Calculated properties

Compound & Case & Theory & Remark & Result \\
\hline
TiF4/SiH3Cl thermal ALD of Ti5Si3 (TiF4 dosed first) on Si/Ti-terminated Ti5Si3(0001) & doses: 10 Pa for 2 s then 100 Pa for 10 s, with 5 s purges & a mean-field microkinetic model on rev-vdW-DF2 (worse than guessing on published processes) & this model missed its lab check; some by-products' volatility is assumed; self-limited growth, off the film's composition; the amount may depend on the film's assumed reach & net growth per cycle (GPC) of Si at 400 °C 26 atoms/nm²; net growth per cycle (GPC) of Ti at 400 °C 13 atoms/nm² \\
thermal ALD of ZrSi2 on Si-terminated ZrSi2(021) (axes c < a < b) from ZrCp2Cl2, then Si2H6 & doses: 10 Pa for 2 s then 100 Pa for 10 s, with 5 s purges & a mean-field microkinetic model on optB88-vdW//rev-vdW-DF2 (worse than guessing on published processes) & this model missed its lab check; the model has no sink for the precursor's carbon, so any that stays limits growth; no growth of ZrSi2, with solid SiC favoured; that may be false, as this functional puts deposition too far uphill & net growth per cycle (GPC) of Si at 100 °C 0.00 atoms/nm²; net growth per cycle (GPC) of Zr at 100 °C 0.00 atoms/nm²; net growth per cycle (GPC) of Si at 200 °C 0.00 atoms/nm²; net growth per cycle (GPC) of Zr at 200 °C 0.00 atoms/nm²; net growth per cycle (GPC) of Si at 300 °C 0.00 atoms/nm²; net growth per cycle (GPC) of Zr at 300 °C 0.00 atoms/nm² \\
thermal ALD of TaSi2 on Si-terminated TaSi2(10-12) from TaH3Cp2, then SiH2I2 & doses: 10 Pa for 2 s then 100 Pa for 10 s, with 5 s purges & a mean-field microkinetic model on RPBE//rev-vdW-DF2 (worse than guessing on published processes) & this model missed its lab check; the model has no sink for the precursor's carbon, so any that stays limits growth; saturation is unsure, as dense layers rebuild the surface; no growth of TaSi2; that may be false, as this functional puts deposition too far uphill & net growth per cycle (GPC) of Si at 100 °C 0.00 atoms/nm²; net growth per cycle (GPC) of Ta at 100 °C 0.00 atoms/nm²; net growth per cycle (GPC) of Si at 200 °C 0.00 atoms/nm²; net growth per cycle (GPC) of Ta at 200 °C 0.00 atoms/nm²; net growth per cycle (GPC) of Si at 300 °C 0.00 atoms/nm²; net growth per cycle (GPC) of Ta at 300 °C 0.00 atoms/nm² \\
thermal ALD of TiSi2 on Si-terminated C49-TiSi2(021) (axes a < c < b) from Ti(CH3)Cl3, then SiH3Cl & doses: 10 Pa for 2 s then 100 Pa for 10 s, with 5 s purges & a mean-field microkinetic model on r²SCAN+rVV10//rev-vdW-DF2 (worse than guessing on published processes) & this model missed its lab check; the model has no sink for the precursor's carbon, so any that stays limits growth; no growth of TiSi2, with solid SiC favoured; that may be false, as this functional puts deposition too far uphill & net growth per cycle (GPC) of Si at 100 °C 0.00 atoms/nm²; net growth per cycle (GPC) of Ti at 100 °C 0.00 atoms/nm²; net growth per cycle (GPC) of Si at 200 °C 0.00 atoms/nm²; net growth per cycle (GPC) of Ti at 200 °C 0.00 atoms/nm²; net growth per cycle (GPC) of Si at 300 °C 0.00 atoms/nm²; net growth per cycle (GPC) of Ti at 300 °C 0.00 atoms/nm² \\
thermal ALD of CoSi on the cobalt/silicon-terminated (100) face of CoSi with Co(acac)2 in the first half-cycle and SiH2Cl2 in the second & doses: 10 Pa for 2 s then 100 Pa for 10 s, with 5 s purges, acac: acetylacetonate & a mean-field microkinetic model on rev-vdW-DF2 (worse than guessing on published processes) & this model missed its lab check; growth from the precursor alone may be false; the model has no sink for the precursor's carbon, so any that stays limits growth; some by-products' volatility is assumed; no growth of CoSi, with solid SiO2 favoured; that may be false, as this functional puts deposition too far uphill; not yet steady & net growth per cycle (GPC) of Si at 200 °C 0.0064 atoms/nm² \\